DFT results

With B3LYP-D4/C-PCM, we obtain for aqueous-phase Si–C bond cleavage by H2O in a Si(OH)3-CH3 cluster model of low-k organosilicate glass (6 additional explicit waters, pure water, dissociative mechanism) (remark: this method missed its lab check) a ΔG at 25 °C from the lower to the upper of the two points defining the ωB97M-V barrier of 180.8 kJ mol⁻¹.
Calculations on Sb on Se's site in free-standing monolayer PdSe2 (pentagonal) with HSE06 (remark: such values missed their lab check) yield a (+/0) defect level above the top of the valence band of -0.03 eV, a (+/0) defect level below the bottom of the conduction band of 2.24 eV, a Fermi-level position of the +1/0 charge-state transition, with the vacuum level as zero of -6.00 eV, a (0/-) defect level above the top of the valence band of 1.24 eV, a (0/-) defect level below the bottom of the conduction band of 0.97 eV and a Fermi-level position of the 0/-1 charge-state transition, with the vacuum level as zero of -4.74 eV.
With B2GP-PLYP-D3(BJ)//ωB97X-D3(BJ), we obtain for gaseous AsMe2(NEtMe) (name: (ethylmethylamino)dimethylarsine) (remark: not checked against measurements) a vertical ionisation energy (VIE) of 7.89 eV and an AIE of 7.19 eV.
Calculations on F⁻-induced Si–Si bond scission in the silicon model cluster SiF3–SiH(SiH3)2 in water (3 extra explicit H2O, [etchant] = 1 M, associative pathway) with ωB97M-V/C-PCM//B3LYP-D4 (remark: this method missed its lab check; in ωB97M-V/SMD it lies below a neighboring minimum, so is no barrier from that side) yield a free energy of TS4 (2 hydrogen transfers) relative to the isolated reactants at 25 °C of 1.8 kJ mol⁻¹.
With transition-state theory on HSE06-D3(BJ)//r²SCAN+rVV10 with a ωB97M-V cluster correction, we obtain for the reaction Si-H* + InMe2(dmp) → Si-InMe(dmp)* + CH4 (ligand exchange on a hydrogen-ended surface; dmp = 3-dimethylaminopropyl) on 2×1-reconstructed Si(100) surface with each dimer atom capped by a single hydrogen atom (simulation cell of area 1.18 nm²) (remark: not checked against measurements) a log_10 k(100 °C) for barrier crossing by the adsorbed reactant (k in s⁻¹) of -8.2, a log_10 k(200 °C) for barrier crossing by the adsorbed reactant (k in s⁻¹) of -3.7, a log_10 k(300 °C) for barrier crossing by the adsorbed reactant (k in s⁻¹) of -0.8 and a log_10 k(400 °C) for barrier crossing by the adsorbed reactant (k in s⁻¹) of 1.2.
Calculations on Ge on Y's site next to N on O's site in cubic Y2O3 (Ia-3) (charge +1, spin 1/2, on the Y site with 6 O at a mean 2.28 Å, about C1 symmetry, nucleus: N with 1 Ge at 1.86 Å and 3 Y at 2.54 to 2.64 Å, part of the defect and with the most spin) with DD-PBE0 on HSE06 geometries (remark: the sign means little, as η is near 1) yield a ¹⁴N nuclear quadrupole coupling constant of -4.96 MHz.
With DD-r²SCAN + one-dimensional multiphonon theory with HSE06 coupling, we obtain for a Ni substitutional on La in hexagonal lanthanum sesquioxide (spin magnetic moments of 5 and 4 μB in charge states +2 and +1, respectively) (remark: the same atoms are lower as another defect; the spin is unsure; one vibration describes it poorly; the host also self-traps holes; from an extrapolated curve; such values missed their lab check badly, and real capture can be far faster) a direct nonradiative multiphonon hole capture cross section at T = 300 K, initial charge state +1 of 2.8e-16 cm².
With r²SCAN, we obtain for InAs (indium monoarsenide) (F-43m, #216) (tensile axis ∥ [211], all other σij = 0) a bond distance r_In–As (bond with the largest elongation, ε_tensile = 0%) of 2.646 Å, a bond distance r_In–As (bond with the largest elongation, ε_tensile = 1%) of 2.655 Å, a bond distance r_In–As (bond with the largest elongation, ε_tensile = 2.5%) of 2.671 Å, a bond distance r_In–As (bond with the largest elongation, ε_tensile = 5%) of 2.700 Å, a bond distance r_In–As (bond with the largest elongation, ε_tensile = 7.5%) of 2.734 Å and a bond distance r_In–As (bond with the largest elongation, ε_tensile = 10%) of 2.774 Å.